Simulation summary

- a free-standing (011) film of 8 cation layers cut from polar orthorhombic (Pca21) ZrO2, polar axis c, with 1 HF taken up on each face per 38 Å² cell: r²SCAN+rVV10 (remark: not checked against measurements; it may have no barrier to the lower form; sensitive to the arrangement of H; only metastable; the k-mesh can miss a band edge) ionisation energy (polarization's positive face) 6.55 eV, ionisation energy (polarization's negative face) 8.34 eV, electron affinity (polarization's positive face) 3.16 eV, electron affinity (polarization's negative face) 4.96 eV, calculated band gap (counting any surface states) 3.39 eV
- InGaZnO₄ in the amorphous phase, O atom (bonded to 3 In and 1 Ga; 2.81 Å from the defect) at an O vacancy holding two H (charge 0; as two H on metals; the missing O was bonded to 2 In and 1 Zn; nearest metals In at 2.0 Å, In at 2.4 Å, Zn at 3.2 Å, Ga at 3.3 Å and Ga at 3.6 Å): HSE06 on r²SCAN geometries (remark: such values missed their lab check; a learned potential made the glass; the sign means little, as η is near 1) quadrupole coupling C_Q of ¹⁷O 2.53 MHz
- the reaction Ru(tmm)(CO)3* → Ru(CO)3* + tmm* on Al-terminated RuAl(100), tmm: trimethylenemethane: rev-vdW-DF2 (remark: DFT didn't follow the whole path) Ru-C distance in the transition state (breaking bond) 2.21 Å, magnitude of the transition state's imaginary frequency (rigid slab) 38 cm-1, net Bader charge on the adsorbate in the transition state -1.91 e, zero-point correction to the forward barrier -0.03 eV
- pyrrole adsorbed on amorphous SiO2 with 2.1 OSiMe3 and 2.1 OH per nm², non-dissociative adsorption, θ = 0.69 nm⁻²: r²SCAN+rVV10 (remark: distant slab atoms move, so it may depend on the cell's size; one small patch, and a learned potential made the glass; the surface is metastable, as it has a lower form) net Bader charge on the adsorbate 0.01 e, vacuum level shift on adsorption 0.24 eV
- AlSb (space group F-43m), slip by 1/2[1-10] on (111), in the shuffle set, under 2% tensile biaxial strain in the plane: PBEsol on r²SCAN geometries (remark: not checked against measurements) unstable stacking fault energy (also relaxed sideways) 786 mJ/m²
- ZnS (space group F-43m), (110) APB, with lateral offset from the ideal structure, compressive in-plane strain of 2% along both axes: PBEsol on r²SCAN geometries (remark: not checked against measurements) fault energy 2433 mJ/m²
- polar Pca2₁ ZrO₂ containing Yb on 12.5% of cation sites together with compensating O-site vacancies on 3.12% of O sites, no applied stress, one SQS realization with cell contents Zr₂₈Yb₄O₆₂: HSE06 on r²SCAN+rVV10 geometries (remark: not checked against measurements; 4f levels left out) calculated band gap (counting any defect levels) 5.18 eV
- RhAl (space group Pm-3m), carbon trapped by the rhodium vacancy, 4 Al and 1 Rh around C, counting the energy to form the vacancy, diamond as the C source, removed Rh placed in a pure Rh reservoir: r²SCAN+rVV10 on rescaled r²SCAN geometries (remark: not checked against measurements) solution energy (without zero-point energy) 5.21 eV
- fluorinated α-Al2O3(0001), with 15.3 F per nm², ligand transfer F* + Si(CH3)3(NMe2) → NMe2* + SiF(CH3)3, which hands NMe2 to a top Al atom (originally bonded to 3 O and 3 F), 1.37 nm² cell: ωB97M-V//r²SCAN+rVV10 (remark: not checked against measurements) adsorption energy before reaction (negative if bound) -0.54 eV, reaction energy (from the separated reactants to the separated products, in the surface's lowest form found) 0.82 eV
- bare Mo(110) slab, MoCl5 adsorbed on a full inhibitor layer of 2,2,6,6-tetramethyl-3,5-heptanedione (enol) (bound by Hthd → C11H19O2* + ½ H2; 1.3 per nm²), less one molecule per cell,, 1.54 nm² surface unit cell: r²SCAN+rVV10 (remark: not checked against measurements) molecular adsorption energy (negative if bound) -7.27 eV
- decomposition of adsorbed RhCl(CO)₂ to adsorbed RhCl(CO) and adsorbed CO on the Rh(211) surface: r²SCAN+rVV10//rev-vdW-DF2 (remark: the same calculation in rev-vdW-DF2 missed its lab check; it probably has a faster way to split; the slab's lower magnetic state isn't used) activation barrier from the adsorbed reactant 0.05 eV, energy of the transition state relative to the gas-phase reactant -4.88 eV
- hydroxylated m-HfO₂(-111) (2.3 terminal OH and 2.3 μ-OH per nm²), band of the bend of OH bonded to two Hf (the higher in wavenumber of 2 such; 2 modes per cell) at the reacting site before the step O-H* + HfBr4 → O-HfBr3* + HBr, 1.3 nm² supercell: r²SCAN+rVV10 (remark: such values missed their lab check in r2SCAN+rVV10) harmonic wavenumber (intensity-weighted mean) 1084 cm-1, harmonic wavenumber with D in place of H 786 cm-1
- H/Si(110), reaction Ga(CH3)3(g) + H* → Ga(CH3)2* + CH4(g) (exchange with a surface group; the two bonds swap partners) at a surface Si atom, 1.25 nm² surface cell: transition-state theory on HSE06-D3(BJ)//r²SCAN+rVV10 (remark: not checked against measurements) log10 of the rate of crossing the barrier in s⁻¹ (from the gas at 1 Torr, per free site, 400 °C) -6.3, log10 of the rate of crossing the barrier in s⁻¹ (from the gas at 1 Torr, per free site, 600 °C) -4.8, log10 of the rate of crossing the barrier in s⁻¹ (from the gas at 1 Torr, per free site, 800 °C) -3.7, log10 of the rate of crossing the barrier in s⁻¹ (from the gas at 1 Torr, per free site, 1000 °C) -3.0, log10 of the rate constant of crossing the barrier in s⁻¹ (from the adsorbed state, 400 °C) 2.2, log10 of the rate constant of crossing the barrier in s⁻¹ (from the adsorbed state, 600 °C) 4.5
- O-transfer step from adsorbed PtO₂ to the Pt(111) surface, PtO₂* → PtO* + O*: rev-vdW-DF2 (remark: this method puts whole depositions too far uphill) reaction energy (each species adsorbed separately) 0.15 eV
- silicon oxycarbide (amorphous, 9 at% C, 0 at% H, model formula Si₄₂C₁₀O₆₄), one H2O molecule: r²SCAN on r²SCAN+rVV10 geometries (remark: not checked against measurements; the glass is a bond-switching model; for the intact gas, which may also react with the glass; in some cells the gas only turns or shifts at the saddle, or the top is approximate, as no saddle converged) barrier to permeation (highest point of the easiest path through the glass, relative to the free gas, median over 5 cells) 0.18 eV, barrier to diffusion (highest point of the easiest path through the glass, relative to the lowest site, median over 5 cells) 0.85 eV
- gallium replacing one host atom in the outermost plane of the iridium (100) surface: rev-vdW-DF2 (remark: the real surface reconstructs, unlike this one) height of Ga above the clean surface's top atoms 0.26 Å, displacement of Ga from the lattice site 0.26 Å, distance from Ga to the nearest Ir 2.76 Å, Bader charge of Ga 0.54 e, largest displacement of a host atom 0.03 Å
- an N vacancy near the interface of pseudomorphic Al0.25Ga0.75N on GaN(0001), 1.6 Å into the Al0.25Ga0.75N from interface 2, the N face, (000-1), of GaN against Al0.25Ga0.75N, at a site bonded to 1 Al + 3 Ga: DFT-HSE06 (remark: one site in one model; one charge is only metastable; this method missed its lab check) transition level above valence band of GaN (0/-1) 3.28 eV, transition level below conduction band of GaN (0/-1) -0.07 eV, transition level above valence band of Al0.25Ga0.75N (0/-1) 3.50 eV, transition level below conduction band of Al0.25Ga0.75N (0/-1) 0.21 eV
- amorphous indium gallium zinc oxide with an atomic ratio of In:Ga:Zn = 1:1:4, In atom (bonded to 5 O; 3.73 Å from the defect) at an O vacancy holding one H (charge -1; as H on metal; the missing O was bonded to 1 In, 1 Ga and 1 Zn; nearest metals Ga at 2.0 Å, In at 2.1 Å, Zn at 2.4 Å, In at 3.2 Å and Zn at 3.5 Å): DFT-r2SCAN (remark: not checked against measurements; a learned potential made the glass; it may ionize in a larger cell; metals trap two of the electrons, and in HSE06 such forms are almost never as stable as charge +1; without the cell's charged background, about 0.2 eV higher per unit of positive charge; with the core hole its sign may differ) initial-state In 1s binding-energy shift (relative to its element's mean in the defect-free film) 0.37 eV, initial-state In 1s binding-energy shift (relative to the same atom without the defect) 0.01 eV
- tetragonal P42/nmc HfO₂ co-doped with Al on 12.5% of cation sites and F on 6.25% of anion sites, no applied stress, one SQS realization with cell contents Hf₂₈Al₄O₆₀F₄: r²SCAN+rVV10 (remark: the tetragonal cell is distorted, and is tetragonal only on average) effective coordination number of F 1.7, mean bond length of F 1.975 Å
- Cu–Ru pair (neutral atoms, isolated), different orbitals for different spins, lowest state found: scalar-relativistic r²SCAN expectation value of S² (0.7 Å apart) 0.76, expectation value of S² (0.8 Å apart) 0.76, expectation value of S² (0.9 Å apart) 0.77, expectation value of S² (1 Å apart) 0.78, expectation value of S² (1.1 Å apart) 0.77, expectation value of S² (1.2 Å apart) 0.76
- amorphous In-Ga-Zn oxide (In:Ga:Zn = 3:1:2), In atom (bonded to 5 O; 3.78 Å from the defect) at an O vacancy holding two H (charge 0; as two H on metals; the missing O was bonded to 2 In and 1 Ga; nearest metals In at 1.8 Å, Ga at 2.1 Å, In at 2.4 Å, Ga at 3.1 Å and Zn at 3.4 Å): DFT-r2SCAN (remark: such values missed their lab check, which had only other elements; a learned potential made the glass; includes a lasting rearrangement of the glass) quadrupole coupling C_Q of ¹¹⁵In -382 MHz, field-gradient asymmetry η 0.18
- Langmuir–Hinshelwood step cyclo[C(C(CH₃)₂)CHCHC(CH₃)(O)CHCH](a) + O(a) → cyclo[C(C(CH₂)(CH₃))CHCHC(CH₃)(O)CHCH](a) + OH(a) over Ru(10-11): optB88-vdW//rev-vdW-DF2 (remark: not checked against measurements) reaction energy (each species adsorbed separately) 0.12 eV
- the gas-phase dissociative ionization e⁻ + AlH(SiMe3) → AlH⁺ + SiMe3 + 2 e⁻: CCSD(T)//ωB97X-D3(BJ) (remark: not checked against measurements) thermochemical threshold energy at 0 K 9.78 eV
- the reaction Ta(CH3O)3(NH2)* → Ta(CH3O)3(NH)* + H* on N-terminated ε-TaN(10-11): r²SCAN+rVV10//rev-vdW-DF2 (remark: this method puts whole depositions too far uphill) reaction energy (each species adsorbed separately) -0.90 eV
- (Zn, V)-codoped w-AlN with Zn on 16.7% and V on 8.33% of cation sites, no applied stress, one SQS realization with cell contents Al₃₆Zn₈V₄N₄₈: DFT-HSE06 (remark: not checked against measurements) lattice constant a 3.137 Å, lattice constant c 5.023 Å
- rhombohedral Sb2Te3 (space group R-3m), Hf on Sb's site: DD-RSH-CAM (remark: a further charge may be stable; this method missed its lab check) highest stable charge 1 e, lowest stable charge 0.00 e
- an O vacancy near the interface of nitrided SiO2 on the polar faces of 4H-SiC, 4.6 Å into the amorphous SiO2 from interface 1, the Si face, (0001), of 4H-SiC against nitrided SiO2, at a site bonded to 2 Si: HISS (remark: one site in one model; a metastable level in HSE06; the same calculation in HSE06 missed its lab check) transition level above valence band of 4H-SiC (+2/+1) 0.75 eV
- COOH(a) → CO₂(a) + H(a) on the (110) face of CsCl-prototype RuSi terminated by both Ru and Si: rev-vdW-DF2 (remark: this method missed its lab check) activation barrier from the adsorbed reactant 1.05 eV
- 4H-SiC (space group P63mc), P on C's site next to a vacancy of C, in its lowest form at each charge: DD-r²SCAN (remark: not checked against measurements) lowest principal value of the elastic dipole (positive if it expands the crystal) (charge -1, Fermi level at the valence band top) -4.2 eV, middle principal value of the elastic dipole (positive if it expands the crystal) (charge -1, Fermi level at the valence band top) 20.6 eV, highest principal value of the elastic dipole (positive if it expands the crystal) (charge -1, Fermi level at the valence band top) 31.0 eV
- non-crystalline Si₃N₄ with 4.3 surface NH₂ and 4.3 surface NH per square nanometer, H2O adsorbed on a full inhibitor layer of HCOOH (bound by HCOOH + NH2* → CHO2* + NH3; 4.3 per nm²), 1.16 nm² surface unit cell: ωB97M-V//r²SCAN+rVV10 (remark: r2SCAN+rVV10 missed its lab check on layers' densities and losses; one patch of a glass that a learned potential made; the slab has a lower form) molecular adsorption energy (negative if bound) -0.54 eV
- Mn–W pair (neutral atoms, isolated), lowest electronic state obtained, classical binary collision, repulsive part of the potential only, energy in the centre-of-mass frame: scalar-relativistic r²SCAN (remark: not checked against measurements) momentum-transfer cross section (at 100 eV) 3.81 Å², momentum-transfer cross section (at 300 eV) 2.56 Å², momentum-transfer cross section (at 1000 eV) 1.52 Å², momentum-transfer cross section (at 3000 eV) 0.840 Å²
- amorphous indium gallium zinc oxide with an atomic ratio of In:Ga:Zn = 1:3:6, O atom (bonded to 1 Ga and 2 Zn; 3.01 Å from the defect) at an O vacancy (charge +2; the missing O was bonded to 1 Ga and 2 Zn; nearest metals Ga at 1.8 Å, Zn at 2.6 Å, Zn at 3.0 Å, Zn at 3.3 Å and Zn at 3.5 Å): DFT-r2SCAN (remark: such values missed their lab check; a learned potential made the glass; includes a lasting rearrangement of the glass) quadrupole coupling C_Q of ¹⁷O 5.21 MHz, field-gradient asymmetry η 0.52